Computed values

- alpha-Al2O3 in R-3c, F on O's site, charge -1: DFT (r2SCAN) (remark: such values missed their lab check, which had only other elements) Al 2p binding energy shift relative to defect-free bulk in the initial-state approximation (single atom 4.6 Å from the defect centre) -0.50 eV